First-principles data

Compound  Symmetry  Case  Functional  Remark  Result
hydroxylated monoclinic-phase HfO2 (-111) bearing 2.3/nm² terminal OH and 2.3/nm² bridging OH  -  ordered monolayer of the aminosilane C16H37NSi (O-H* + R-SiMe2(NMe2) → O-SiMe2R* + HNMe2, R = dodecyl), 2.29 × 10¹⁴ molecules/cm², 1 per cell  BEEF-vdW on rev-vdW-DF2 geometries  this kind of calculation missed its lab check; such changes were mostly too negative  change in work function on coating (the step in the vacuum level, with no band bending) -0.36 eV
the reaction Ir(EtCp)(chd)* → Ir(cyclo[C(CHCH3)CHCHCHCH])(chd)* + H* on Ir(111) precovered with 5.6 CO per nm²  -  1.61 nm² cell, chd: 1,3-cyclohexadiene  r2SCAN+rVV10//rev-vdW-DF2  the same calculation in rev-vdW-DF2 missed its lab check on clean surfaces' barriers; any barrier to entering the layer is left out  energy of the transition state relative to the gas-phase reactant -0.81 eV
aqueous conversion of [Pt(C3H2O4)(OH)(H2O)]⁻ (square planar, singlet, ligand bound by 2 carboxyl O) to [Pt(C3H3O4)(OH)2(H2O)]⁻ (square planar, singlet, ligand bound by 1 carboxyl O, protonated at carboxyl O)  -  balanced by liquid water; ligand, in any protonation state: malonate  LC-ωPBE-D3(BJ)/SMD//B3LYP-D4 with no outer waters  not checked against measurements  standard Gibbs energy change at 25 °C 39.7 kJ/mol
antipolar orthorhombic (Pbca) HfO2 with Gd on 6.25% of the cation sites and compensating vacancies on 1.56% of the O sites  -  clamped to the polar phase's (001) plane at -3% biaxial strain, in its own lowest orientation, one quasi-random Hf30Gd2O63 cell  r²SCAN  not checked against measurements; 4f levels left out  theoretical band gap (counting any defect levels) 4.46 eV
one Mn atom on free-standing pristine monolayer h-BN, at 6% biaxial tension  -  where it lands, in a periodic sheet of 72 atoms  HSE06+rVV10 on r2SCAN+rVV10 geometries  -  highest filled level relative to the vacuum (on the atom's side) -4.61 eV; lowest empty level relative to the vacuum (on the atom's side) -1.56 eV
amorphous indium gallium zinc oxide with an atomic ratio of In:Ga:Zn = 1:2:1  -  O atom (neighbours Ga at 1.83 Å (which has 4 O), Ga at 1.87 Å (4 O), Zn at 1.93 Å (4 O)), defect-free, melt-quenched sample 7  HSE06 ΔSCF on r2SCAN geometries  not checked against measurements; a learned potential made the glass  core-level O 1s binding-energy shift (relative to its element's mean in the defect-free film) 0.94 eV
F on O's site in amorphous In-Ga oxide (In:Ga = 1:5)  -  charge +1, as a fluoride ion, with F bonded to Ga at 1.99 Å, Ga at 2.03 Å  r²SCAN  a learned potential made the glass  highest harmonic wavenumber of the defect's atoms, with the host held 412 cm-1; Bader charge of that F -0.79 e
Ti  P63/mmc  Sb on Ti's site at the top of the slip by 1/3[-12-10] on (10-10)  r²SCAN  this method probably overstates the magnetism  magnetic moment of Sb (on the site nearest the fault plane) 0.03 μB; magnetic moment of Sb (far from the fault) 0.00 μB
Ta2N  P-31m  Ar trapped at a vacancy of N, Ar in an N vacancy, lowest of the inequivalent sites, 4 Ta and 2 N around it, host Ta shifted away from the ideal lattice sites  r²SCAN  not checked against measurements; the lowest interstitial has a host atom off its site, which may take a high barrier to reach; in the undisturbed crystal it would dissolve less, bind to vacancies more strongly and perhaps move faster  binding energy of interstitial Ar to the vacancy (positive if they attract, without zero-point energy) 1.23 eV; binding energy of interstitial Ar to the vacancy (positive if they attract, with zero-point energy) 1.23 eV
H in place of one Pd atom 2.3 Å below the Pd(111) surface  -  H sits at the side of the vacancy, whose formation is included  rev-vdW-DF2  this method missed its lab check on pure metals  substitution energy (H taken from gaseous ½ H2, Pd returned to solid Pd) 0.85 eV; segregation energy (from the like site 4.5 Å deep, negative if this site is favored) -0.15 eV
amorphous In-Ga-Zn oxide (In:Ga:Zn = 5:1:3)  -  Zn atom (bonded to 4 O; 2.65 Å from the defect) at interstitial H (charge -1; as a hydroxyl; nearest metals Zn at 2.6 Å, In at 2.6 Å, Ga at 2.6 Å, Zn at 2.6 Å and Ga at 2.7 Å)  r²SCAN  not checked against measurements; a learned potential made the glass; it may ionize in a larger cell; metals trap two of the electrons, and in HSE06 such forms are almost never as stable as charge +1; includes a lasting rearrangement of the glass; without the cell's charged background, about 0.2 eV higher per unit of positive charge; with the core hole its sign may differ  initial-state Zn 1s binding-energy shift (relative to its element's mean in the defect-free film) 0.11 eV; initial-state Zn 1s binding-energy shift (relative to the same atom without the defect) -0.36 eV
Ni2Si  Pnma  Cd diffusion by exchange with a vacancy, substitutional on the Ni site, paired with a Ni vacancy, b < a < c setting  optB86b-vdW on r2SCAN geometries  not checked against measurements; activation energies built on it missed their lab check  migration barrier (along [100]) 1.33 eV; upper bound on the migration barrier (within the (001) plane) 1.36 eV; upper bound on the migration barrier (in all three dimensions) 1.69 eV; top of the highest hop in which the guest moves (above the lowest guest-vacancy pair) 1.07 eV
InGaZnO4 (amorphous)  -  O atom (bonded to 2 In and 2 Zn; 2.94 Å from the defect) at an O vacancy with one H 2.4 Å away (charge -1; as H on metal; the missing O was bonded to 3 In and 1 Ga; the metals nearest to the vacant site are Ga at 1.4 Å, In at 1.9 Å, In at 2.1 Å, In at 2.5 Å and Ga at 3.4 Å)  r²SCAN  such values missed their lab check; a learned potential made the glass; it may ionize in a larger cell; metals trap two of the electrons, and in HSE06 such forms are almost never as stable as charge +1  quadrupole coupling C_Q of ¹⁷O 3.75 MHz; field-gradient asymmetry η 0.34
hydrogen-terminated silicon (100)-(2×1) with one hydrogen atom at each end of every dimer  -  band of the skeletal bend at C bonded to three C and N (mixed with the rock of CH3 bonded to C; skeletal bend at Mo bonded to three N and Si; the higher in wavenumber of 2 such; one mode per cell) at the reacting site after the step Si-H* + Mo(NtBu)2(NMe2)2 → Si-Mo(NtBu)2(NMe2)* + HNMe2, 1.2 nm² supercell  PBEsol  not checked against measurements; the product may have lower forms  infrared intensity (per cell, field normal to the surface) 0.0 km/mol
SiH3N(CH3)2* → N(CH3)2* + SiH3* on silicon-terminated tetragonal MoSi2(112) with 14.5 preadsorbed F/nm²  -  1.24 nm² surface supercell  optB88-vdW//rev-vdW-DF2  the same calculation in rev-vdW-DF2 missed its lab check on clean surfaces' barriers; the surface itself rearranges; the layer has a lower arrangement that the search missed; the barrier may be too high, as the path starts above the reactants' lowest state; the layer rearranges into a higher form than its reference, and a lower one may exist; may include a further rebuilding of the surface  activation barrier from the adsorbed reactant 2.85 eV
amorphous InGaO_x (In/Ga = 1/2)  -  O atom (bonded to 3 In and 1 Ga; 3.18 Å from the defect) at an O vacancy (charge 0; the missing O was bonded to 2 Ga; nearest metals Ga at 1.6 Å, Ga at 1.7 Å, Ga at 2.6 Å, In at 3.3 Å and In at 3.5 Å)  HSE06 on r2SCAN geometries  such values missed their lab check; a learned potential made the glass  quadrupole coupling C_Q of ¹⁷O 1.55 MHz
TiSi2  Cmcm  Hf_Ti, chemical-potential range limited by precipitation of the pure elements or by vacancies forming spontaneously, without other compounds as competing phases  PBEsol on r2SCAN geometries  not checked against measurements  solution energy (Ti-rich, Hf from bulk Hf) 0.24 eV; solution energy (Si-rich, Hf from bulk Hf) -1.78 eV
wurtzite ZnO  -  H_i, net charge +1 e  PBEsol (partly with r2SCAN force constants) + T-matrix  not checked against measurements; the defect's scattering is probably a little low; a charged defect's resonance can depend on the cell's size; rough, as an atom is too loosely held to be harmonic  lowest resonant phonon-scattering frequency (sharp or broad, from the scattering phase shifts) 1.6 THz
V2AlC  P63/mmc  Ni_Al  PBEsol on r2SCAN geometries  not checked against measurements  solution energy (against bulk Ni and bulk Al) 0.76 eV
InAlP2 (P-4m2) doped with cadmium to 3.4×10²⁰ cm⁻³ (3.12% of the aluminum sites)  -  periodically doped ordered alloy, neutral impurities, r2SCAN cell parameters from before doping, excluding SOC  r²SCAN  the same calculation in HSE06 missed its lab check  optical effective mass of the holes 0.619 m_e; unscreened plasma energy 0.871 eV
amorphous InZnO_x (In/Zn = 1/1)  -  O atom (bonded to 3 In and 1 Zn; 3.70 Å from the defect) at interstitial H (charge -1; as a hydroxyl; nearest metals In at 2.5 Å, In at 2.7 Å, In at 2.8 Å, In at 2.8 Å and In at 3.1 Å)  HSE06 on r2SCAN geometries  such values missed their lab check; a learned potential made the glass; it may ionize in a larger cell; metals trap two of the electrons, and in HSE06 such forms are almost never as stable as charge +1  quadrupole coupling C_Q of ¹⁷O 2.98 MHz
amorphous H12Si108 (a-Si:H, 10 at.% H)  -  reaction Si-H + HBr → Si-Br + H2 of one molecule with one Si-H bond, for a typical Si–H bond of 1.5 Å, d(Si–H) = 1.50 Å and d(Si–Si) = 2.33, 2.35, 2.48 Å at the attacked Si, departing H coordinated to 1 Si  r2SCAN+rVV10  a learned potential made the glass  theoretical gap of the cell at Γ (before the molecule comes) 1.17 eV; theoretical gap of the cell at Γ (with the molecule beside it, before it reacts) 1.18 eV; theoretical gap of the cell at Γ (at the transition state) 1.16 eV; theoretical gap of the cell at Γ (in the product) 1.14 eV
the reaction SiCl* + H* → HCl* + Si* on Si-terminated tetragonal WSi2(112) precovered with 14.5 O per nm²  -  1.24 nm² cell  rev-vdW-DF2  this method missed its lab check on clean surfaces' barriers; the surface itself rearranges; the layer rearranges into a higher form than its reference, and a lower one may exist; the layer rearranges into a lower form than its reference; the layer has a lower arrangement that the search missed; the barrier may be too high, as the path starts above the reactants' lowest state; may include a further rebuilding of the surface  activation barrier from the separately adsorbed reactants 2.51 eV
gas-phase dissociative ionization e⁻ + Co(CO)2(NO)(NMe3) → Co(CO)2(NMe3)⁺ + NO + 2 e⁻  -  -  r2SCAN-D4//ωB97X-D3(BJ)  not checked against measurements  thermochemical threshold energy at 0 K 8.77 eV